When the (1 1 0) face of cubic GaAlGe in F-43m (11.0 Å film) is calculated with DFT-HSE06, the calculated E_g is 0.00 eV.